1. baddeleyite-type hafnium(IV) oxide, lanthanum atom occupying a hafnium lattice site next to a carbon atom occupying an oxygen lattice site, O site with 3 Hf ligands, mean bond length 2.08 Å, net spin moment 2 μB when the charge is +1 and 1 μB when it is 0, metastable geometry at charge 0: HSE06 hybrid DFT (remark: it has rearranged away from the named sites; one charge is never the lowest (negative U); such energies were too low in their lab check) photon energy of vertical emission on electron capture at charge +1, if radiative 1.58 eV, vertical excitation energy from the defect level to the CBM, initial charge state 0 3.91 eV
2. alpha-quartz silicon(IV) oxide, zirconium atom occupying a silicon lattice site next to a sulfur atom occupying an oxygen lattice site, spin-polarized, total moment 0 μB at charge state 0 and 1 μB at charge state -1: DD-r2SCAN (remark: such values missed their lab check) photon energy of vertical emission on electron capture at charge 0, if radiative 0.65 eV, vertical excitation energy from the defect level to the CBM, initial charge state -1 3.19 eV, E_em^vert (h⁺ capture, initial q = -1) 7.39 eV, vertical hole photoionization energy of the defect in charge state 0 9.93 eV
3. monoclinic gallium sesquioxide, oxygen vacancy next to a beryllium atom occupying a gallium lattice site, CN(Ga site) = 6 O at 2.00 Å on average, CN(O site) = 3 Ga at 1.87 Å on average, total moment 1 μ_B in the 0 charge state and 0 μ_B in the -1 charge state, using the metastable structure of the 0 charge state: HISS (remark: one charge is never the lowest (negative U); the host also self-traps holes; such values missed their lab check) E_em^vert (h⁺ capture, initial q = -1) 1.60 eV, vertical hole photoionization energy of the defect in charge state 0 4.64 eV
4. 4H-SiC (space group P63mc), Mg on Si's site next to a vacancy of Si, on the quasi-cubic site of Si and the quasi-cubic site of Si, net spin 1 μB at charge +1 and 0 μB at charge 0: DD-r2SCAN (remark: the spin is unsure; may be a broken-symmetry spin state; the same atoms are lower as another defect; such values missed their lab check) photon energy of vertical emission on electron capture at charge +1, if radiative 2.58 eV, vertical excitation energy from the defect level to the CBM, initial charge state 0 3.36 eV, E_em^vert (h⁺ capture, initial q = 0) 0.14 eV, vertical hole photoionization energy of the defect in charge state +1 0.92 eV